Simulation summary

At the PBE0-D3(BJ) on r2SCAN+rVV10 geometries level, the reaction Si-N + HBr → Si-Br + H-N of one molecule with one Si-N bond in amorphous Hf2Si2O5N2 (at one 1.75 Å bond picked for a low transition state and as typical, with the attacked Si bonded to 2 O and 2 N, and the leaving N to 3 Si at angles of 110° and 120° to the bond) (remark: a learned potential made the glass) shows a computed band gap at Γ of the host cell before the molecule is added of 4.96 eV and a computed Γ-point band gap of the supercell in the pre-reaction complex of 4.93 eV.